Relaxed structures from a DFT study of a free-standing 1.75 nm thick (001) film of TiSi (Pnma); 28 atomic layers, both faces Si/Ti-terminated and cut 1.13 Å above the next Si/Ti layer

They can include metastable forms, forms that only their symmetry keeps from distorting, and reference structures, such as a clean host or a free molecule. Many lattices were held, and may come from another functional.

A film (14 Si and 14 Ti atoms), relaxed in PBEsol:
28
Lattice="3.633 0 0 0 6.5106 0 0 0 31.2" pbc="T T F"
Si 2.725 3.46 7.633
Ti 0.908 5.144 7.734
Si 2.725 0.28 8.524
Ti 0.908 2.152 8.812
Ti 2.725 4.438 10.078
Si 0.908 6.255 10.108
Ti 2.725 1.178 11.198
Si 0.908 2.992 11.184
Ti 0.908 5.376 12.526
Si 2.725 3.559 12.628
Si 2.725 0.317 13.616
Ti 0.908 2.124 13.728
Ti 2.725 4.439 15.008
Si 0.908 6.256 15.08
Si 0.908 3.001 16.12
Ti 2.725 1.184 16.192
Ti 0.908 5.379 17.472
Si 2.725 3.572 17.584
Si 2.725 0.304 18.573
Ti 0.908 2.121 18.674
Ti 2.725 4.433 20.002
Si 0.908 6.248 20.016
Ti 2.725 1.183 21.122
Si 0.908 3 21.092
Ti 0.908 5.408 22.388
Si 2.725 3.535 22.676
Ti 0.908 1.888 23.466
Si 2.725 0.205 23.567

A film (14 Si and 14 Ti atoms), relaxed in r2SCAN:
28
Lattice="3.633 0 0 0 6.5106 0 0 0 31.2" pbc="T T F"
Si 2.725 3.479 7.564
Ti 0.908 5.162 7.658
Si 2.725 0.276 8.498
Ti 0.908 2.161 8.759
Ti 2.725 4.43 10.034
Si 0.908 6.251 10.063
Ti 2.725 1.168 11.172
Si 0.908 2.989 11.159
Ti 0.908 5.382 12.497
Si 2.725 3.556 12.594
Si 2.725 0.313 13.615
Ti 0.908 2.129 13.72
Ti 2.725 4.425 14.997
Si 0.908 6.248 15.067
Si 0.908 2.993 16.133
Ti 2.725 1.17 16.203
Ti 0.908 5.384 17.48
Si 2.725 3.569 17.585
Si 2.725 0.301 18.606
Ti 0.908 2.127 18.703
Ti 2.725 4.424 20.028
Si 0.908 6.244 20.041
Si 0.908 2.996 21.137
Ti 2.725 1.175 21.166
Ti 0.908 5.417 22.441
Si 2.725 3.531 22.702
Ti 0.908 1.907 23.542
Si 2.725 0.224 23.636
